Computed values

TiAlN₂ [I4₁/amd, tetragonal], V_N–H complex, H next to 3 Ti and 3 Al, including the vacancy's formation, H taken from H2 gas, removed N referred to the pure element by PBEsol on rescaled r2SCAN geometries (remark: not checked against measurements) → energy of solution ΔE_sol (ZPE not included) 3.67 eV, zero-point-corrected dissolution energy (zero-point term from r²SCAN) 3.70 eV
extra Bi atom in organosilicate glass (SiCOH) with one methyl group to each Si, charge +2, Fermi level at mid-gap, mean over cells' lowest sites by PBEsol on r2SCAN geometries (remark: not checked against measurements; the glass is a bond-switching model) → solution energy referenced to bulk Bi 5.38 eV, E_sol (ref. free Bi atom) 2.48 eV
TiN [Fm-3m], Pt on Ti's site, rich limits set by the pure elements or spontaneous vacancies, ignoring other compounds by PBEsol on r2SCAN geometries (remark: not checked against measurements) → dissolution energy of Pt from bulk Pt (Ti-rich) 6.52 eV, dissolution energy of Pt from bulk Pt (N-rich) 3.98 eV
amorphous HfSiO₄ network, one Ar atom, at one cell's lowest site, centred 2.76 Å from the nearest atom of the undisturbed glass, closest contact Ar to O 2.81 Å by r2SCAN+rVV10 (remark: not checked against measurements; a learned potential made the glass) → solution energy E_sol (gas-phase reference, negative = bound) -0.02 eV, zero-point correction to the dissolution energy 0.02 eV
Al₃Sc [Pm-3m, cubic], V_Al–B complex, B next to 4 Al and 4 Sc, including the vacancy's formation, B taken from B2H6 with release of H2, removed Al referred to the pure element by r2SCAN meta-GGA (remark: not checked against measurements) → energy of solution ΔE_sol (ZPE not included) 2.43 eV, ZPE-corrected solution energy 2.04 eV
amorphous Al3O3N, one H2 molecule, at one cell's lowest site, centred 2.21 Å from the nearest atom of the undisturbed glass, closest contact H to Al 2.21 Å by rev-vdW-DF2 on r2SCAN+rVV10 geometries (remark: not checked against measurements; a learned potential made the glass; for the intact gas, which may also react with the glass) → solution energy E_sol (gas-phase reference, negative = bound) 0.45 eV
HfN [Fm-3m, cubic], Mo replacing Hf (Mo_Hf) by PBEsol on r2SCAN geometries (remark: not checked against measurements) → solution energy of Mo relative to bulk Mo and bulk Hf 2.85 eV
NbN [P-6m2, hexagonal], W replacing Nb (W_Nb) by PBEsol on r2SCAN geometries (remark: not checked against measurements) → solution energy of W relative to bulk W and bulk Nb 1.38 eV
CoSi2 [Fm-3m], Mg on Si's site, rich limits set by the pure elements or spontaneous vacancies, ignoring other compounds by PBEsol on r2SCAN geometries (remark: not checked against measurements) → dissolution energy of Mg from bulk Mg (Co-rich) 0.83 eV, dissolution energy of Mg from bulk Mg (Si-rich) 1.69 eV
additional La atom in F-doped silica glass (SiOF) with 7% F, charge +3, Fermi level at mid-gap, mean over cells' lowest sites by PBEsol on r2SCAN geometries (remark: not checked against measurements; the glass is a bond-switching model) → solution energy referenced to bulk La 0.68 eV, E_sol (ref. free La atom) -4.07 eV
a-C:H network whose H atomic fraction is 36% (represented by C₉₆H₅₄), one Kr atom, at one cell's lowest site, centred 2.79 Å from the nearest atom of the undisturbed glass, closest contact Kr to H 2.81 Å by rev-vdW-DF2 on r2SCAN+rVV10 geometries (remark: not checked against measurements; the glass is a bond-switching model) → solution energy E_sol (gas-phase reference, negative = bound) -0.32 eV
Cu atom inserted into amorphous Ta₂O₅, charge +1, Fermi level at mid-gap, mean over cells' lowest sites by r2SCAN meta-GGA (remark: not checked against measurements; a learned potential made the glass) → solution energy referenced to bulk Cu 0.11 eV, E_sol (ref. free Cu atom) -3.79 eV
Ta₂N [P-31m, trigonal], interstitial Au (Auᵢ) by PBEsol on r2SCAN geometries (remark: not checked against measurements) → solution energy of Au relative to bulk Au 7.26 eV
amorphous SiOC (9 at.% C, no H, modeled as Si₄₂C₁₀O₆₄), one HCl molecule, at one cell's lowest site, centred 3.16 Å from the nearest atom of the undisturbed glass, closest contact H to O 1.96 Å by r2SCAN on r2SCAN+rVV10 geometries (remark: not checked against measurements; the glass is a bond-switching model; for the intact gas, which may also react with the glass) → solution energy E_sol (gas-phase reference, negative = bound) -0.19 eV
TiSi₂ [Fddd, orthorhombic], Hf replacing Ti (Hf_Ti), rich limits set by the pure elements or spontaneous vacancies, ignoring other compounds by PBEsol on r2SCAN geometries (remark: not checked against measurements) → dissolution energy of Hf from bulk Hf (Ti-rich) 0.39 eV, dissolution energy of Hf from bulk Hf (Si-rich) -1.62 eV
an extra Zn atom in amorphous Al2SiO5, charge +2, Fermi level at mid-gap, mean over cells' lowest sites by r2SCAN meta-GGA (remark: not checked against measurements; a learned potential made the glass) → solution energy referenced to bulk Zn 0.72 eV, E_sol (ref. free Zn atom) -0.75 eV
MoSi2 [I4/mmm], Ge on Si's site by PBEsol on r2SCAN geometries (remark: not checked against measurements; may not be converged with the cell's size) → solution energy of Ge relative to bulk Ge and bulk Si 0.67 eV
Tl atom inserted into amorphous Si₃N₄, charge +1, Fermi level at mid-gap, mean over cells' lowest sites by PBEsol on r2SCAN geometries (remark: not checked against measurements; a learned potential made the glass; the guest binds to a flaw of the glass in some cells; the glass settled further in some cells) → solution energy referenced to bulk Tl 1.29 eV, E_sol (ref. free Tl atom) -1.09 eV
one Ca interstitial in carbon-doped oxide (SiCOH) with a methyl-to-Si ratio of 1/3, charge 0, mean over cells' lowest sites by r2SCAN+rVV10 on r2SCAN geometries (remark: not checked against measurements; the glass is a bond-switching model) → solution energy referenced to bulk Ca -0.51 eV, E_sol (ref. free Ca atom) -2.74 eV
Au atom inserted into amorphous W₄N, relaxed from the largest voids, mean over sites by RPBE on r2SCAN geometries (remark: not checked against measurements; a learned potential made the glass) → solution energy referenced to bulk Au 1.22 eV
added Cu atom in a-SiCN:H (H content 21 at.%), charge 0, mean over cells' lowest sites by HSE06 on r2SCAN geometries (remark: not checked against measurements; the glass is a bond-switching model; charge or spin leaves the guest in some cells; the guest binds to a flaw of the glass in some cells; the glass settled further in some cells) → E_sol (ref. free Cu atom) -2.39 eV
organosilicate glass (SiCOH) with CH3/Si = 1 (Si₂₂C₂₂O₃₃H₆₆ model), one triplet O2 molecule, at one cell's lowest site, centred 1.1 Å from the nearest atom of the undisturbed glass, closest contact O to H 2.60 Å by r2SCAN+rVV10 (remark: not checked against measurements; the glass is a bond-switching model; the search can miss sites where the gas takes an electron or reacts) → solution energy E_sol (gas-phase reference, negative = bound) -0.22 eV, zero-point correction to the dissolution energy 0.02 eV
WN [Pm-3m, cubic], Cu replacing W (Cu_W) by r2SCAN meta-GGA (remark: not checked against measurements) → solution energy of Cu relative to bulk Cu and bulk W 3.07 eV
amorphous SiCN:H with a hydrogen content of 39 at.% (simulation cell Si₃₆N₂₂C₂₈H₅₄), one triplet O2 molecule, at one cell's lowest site, centred 2.19 Å from the nearest atom of the undisturbed glass, closest contact O to H 2.48 Å by PBE0-D3(BJ) on r2SCAN+rVV10 geometries (remark: not checked against measurements; the glass is a bond-switching model; the search can miss sites where the gas takes an electron or reacts) → solution energy E_sol (gas-phase reference, negative = bound) -0.12 eV